Simulation summary

Sr/Hf co-doped CaTiO3 perovskite (6 Sr replacing Ca and 6 Hf replacing Ti per 8 f.u.), single SQS, zero stress, space group P1
functional: r2SCAN+rVV10
remark: not checked against measurements
mean Ca–X distance (X = bonded atom): 2.480 Å
shortest Ca–ligand distance: 2.345 Å
Ca-site ECoN: 6.2
largest deviation of Ca from its ideal lattice site: 0.31 Å
mean Sr–X distance (X = bonded atom): 2.682 Å
shortest Sr–ligand distance: 2.462 Å